Computed values

We ran HSE06 on Cd4ZnS4Te (Imm2) and found that its ΔE_f is -0.7 eV per atom.
We ran SevenNet-0 (machine-learned potential) on BeZn2CdS4 (P-42m) and found that its ΔE_f is -0.8 eV per atom.
We ran HSE06 on ZrIn6 (Fm-3m) (remark: doubtful: it includes the strain energy of another functional's geometry) and found that its ΔE_f is -0.1 eV per atom.
When AgCuIn2Se4 (I-42m) is calculated with HSE06 (remark: doubtful: it includes the strain energy of another functional's geometry), the ΔE_f is -0.6 eV per atom.
When SrAg2Au (R3m) is calculated with HSE06, the ΔE_f is -0.3 eV per atom.
We ran LDA on Mg2AgGaTe4 (I-42m) and found that its ΔE_f is -0.5 eV per atom.
When TaVCN (P63mc) is calculated with MS1, the ΔE_f is -0.7 eV per atom.
When ordered In0.6Al0.4Sb (Imm2) is calculated with PBEsol, the ΔE_f is -0.1 eV per atom.
We ran r2SCAN on CoPt4 (I4/m) and found that its ΔE_f is -0.1 eV per atom.
We ran rVV10 on Cd3Se2Te (P3m1) (remark: doubtful: it includes the strain energy of another functional's geometry) and found that its ΔE_f is -0.5 eV per atom.
When PtAl (C2/m) is calculated with PET-OMAD-S (machine-learned potential), the ΔE_f is -1.0 eV per atom. Measurements on PtAl (P213) find a formation enthalpy of -47.95 kcal/mol (298 K).
When CsRbH2Se2 (Pm) is calculated with r2SCAN, the ΔE_f is -0.8 eV per atom.